| Compound | Symmetry | Method | Remark | Bulk elastic modulus [GPa] | experiment |
|---|---|---|---|---|---|
| LaNRh2Si2 | I4/mmm | DFT (PBEsol) | - | 179 | - |
| Cd3SeTe5Zn3 | P3m1 | PET-MAD-S 1.6 (machine-learned potential) | - | 43 | - |
| ordered KMg0.5Zn0.5F3 | Fm-3m | DFT-LDA | - | 91 | - |
| ordered Zn2PI0.5Br0.5 | I-4 | PET-OMAD-S (machine-learned potential) | - | 44 | - |
| Li12SbAs3 | Pm-3m | DFT (PBEsol) | - | 39 | - |
| Pd7PtB4 (palladium platinum boride) | Cm | DFT (PBEsol) | - | 205 | - |
| TaPdS2 | R-3m | PET-OMat-S (machine-learned potential) | - | 99 | - |
| MgO (magnesium oxide) | P6_3/m | DFT (PBEsol) | - | 96 | MgO (cubic, Fm-3m): bulk modulus = 160 GPa |
| ordered Hf0.25Zr0.75H2 | I4/mmm | DFT (r2SCAN) | - | 143 | - |
| NbRuSi2 (niobium ruthenium silicide) | P4/nmm | hybrid DFT (HSE06) | - | 170 | - |
| L12 Pt3Sn | - | DFT (r2SCAN) | - | 223 | - |
| ordered Nb0.75Ta0.25 | Fm-3m | PET-MAD-S 1.6 (machine-learned potential) | - | 112 | - |
| Ba2RuInO6 (barium ruthenium indium oxide) | Fm-3m | hybrid DFT (HSE06) | not the ground state | 158 | - |
| Sr3CaO4 | Cmmm | PET-MAD-S 1.6 (machine-learned potential) | - | 93 | - |
| ZrNiSn | P63mc | MACE-MPA-0 (machine-learned potential) | - | 125 | - |
| ordered NbAs0.25P0.75 | Pmm2 | hybrid DFT (HSE06) | - | 201 | - |